Calculated properties

Compound & Space group & System & Theory & Remark & Result & expt. \\
\hline
In1 S1 Sc2 & P6$_3$/mmc & - & r2SCAN+rVV10 & - & G-modulus 52 GPa; Young's modulus E 129 GPa & - \\
Sc2S & P-3m1 & - & r2SCAN+rVV10 & - & maximum atomic magnetic moment μ$_{max}$ 0.27 Bohr magnetons; magnetization 0.00 T; absolute spin polarisation at the Fermi level 0.00 %; lowest energy among non-FM spin configurations, referenced to FM -15 meV per magnetic atom & - \\
SrRh6Sb4 & P-6m2 & - & r²SCAN & - & bulk modulus B$_0$ 154 GPa & - \\
Ca4Ta6O19 & I23 & - & HSE06 (on a learned potential's structures, which DFT didn't relax again where its forces were small, with any size correction from that potential's own relaxations, and in HSE06's lattice) & here with no correction for the supercell's size & HSE06-calculated migration energy E$_m$ of Cu_i along the easiest route 1.119 eV & - \\
Nb1 O8 Se2 Y1 & Cmce & As at the Se position & r2SCAN, against HSE06's band edges & - & donor transition level below the conduction band minimum 2.07 eV; min(E$_T$ − E$_V$, E$_C$ − E$_T$) for the deepest defect level 1.77 eV; acceptor CTL w.r.t. VBM 1.77 eV; classical capture barrier height in the configuration coordinate diagram 0.46 eV; E$_{peak}$ of the acceptor emission 1.43 eV & - \\
La2ZrN3 & P-3m1 & - & r²SCAN & - & relative area of the {0001} form in the equilibrium morphology 0.0 % & - \\
ordered CdGeAs$_{0.5}$P$_{1.5}$ & C2 & gap: HSE06, wavelength: 589, thickness: 500 & r2SCAN with independent particles and HSE06's gap & - & spread in the absorption edge across light polarizations 0.25 eV; optical absorption coefficient α at 589 nm 5.02 per μm; theoretical maximum solar cell efficiency for a film 500 nm thick 27.7 %; ε$_∞$ (IPA) 10.67 & - \\
BaPt2Sn2 & C2/m & - & r²SCAN & - & enthalpy of formation -0.87 eV atom⁻¹ & - \\
Nb3C2 & R-3m & - & r²SCAN & - & density 7.75 g/cc; atomization energy per atom 7.54 eV atom⁻¹; Fermi-level density of states 0.338 per eV per atom & - \\
hR6-CaSi$_2$ & - & - & r2SCAN+rVV10 & - & density 2.46 g/cc; energy relative to competing phases -16 meV per atom; atomization energy per atom 4.39 eV atom⁻¹; Fermi-level density of states 0.15 per eV per atom & density 2.5 g/cm³ (298 K) \\
Ba1 Ge2 Pd1 & Pmmn & (001) surface & RPBE & on (001), C next to Ba, H to Ba and Ge & RPBE activation energy for CH$_4$ dissociation from the gas phase 1.43 eV; RPBE transition-state energy for CH$_4$ dissociation 1.43 eV; RPBE energy of CH$_4$ fragments coadsorbed on neighboring sites 1.15 eV & - \\
AuCu3-type YPd$_3$ & - & (111) surface & r²SCAN & - & WF 4.00 eV & - \\